DFT results

crystal & space group & case & theory & remark & result \\
\hline
WS$_{3}$ & #129 & - & r2SCAN meta-GGA & doubtful: it relaxed to a cell whose proportions differ from the given one's by over 8%; without LO-TO splitting & highest zone-center phonon 541 cm⁻¹ \\
W3Ta & P2/m & - & DFT (PBE) & - & density 18.39 g/cm³; mean distance to the nearest neighbour 2.771 Å; lattice constant a 2.785 Å; lattice constant b 4.536 Å; lattice constant c 5.317 Å; β of the conventional cell 100.1 ° \\
ordered Cd$_{0.25}$Mg$_{0.5}$Zn$_{0.25}$S$_{0.75}$Se$_{0.25}$ & #8 & -2.4% (001) biaxial strain & DFT (PBEsol) & - & volume 23 Å³ per atom \\
GaAlO$_{3}$ & #148 & - & SevenNet-l3i5 (machine-learned potential) & - & shear modulus (Hill average) 104.8 GPa; Young's modulus (Hill average) 269.9 GPa; elastic constant C11 386.8 GPa; elastic constant C12 155.1 GPa; elastic constant C13 111.3 GPa; elastic constant C33 378.1 GPa \\